DFT results

Calculations on the (010) surface plane of orthorhombic HfSiO₄ (Cmmm) (6.6 Å film) with PBE yield an electron affinity of 5.06 eV.

Calculations on Pt substituting for Ir in A15 Ti3Ir (Pm-3n) (1 in 8) with PET-OMat-S (machine-learned potential) yield a substitution energy of -0.26 eV.

Calculations on the (100) surface plane of orthorhombic ZnGeN₂ (Pna2₁) (8.2 Å film) with PBEsol yield an electron affinity of 4.40 eV.

With PBE, we obtain for Ti substituting for Sc (4-fold site) in ScAlO3 (Cm) (16.7% Ti) a lattice constant a of 12.65 Å, a lattice constant b of 3.110 Å, a lattice constant c of 5.940 Å, a mean distance from the doped site to its 4 nearest neighbours of 1.889 Å and a change in volume per atom of -1.104 %.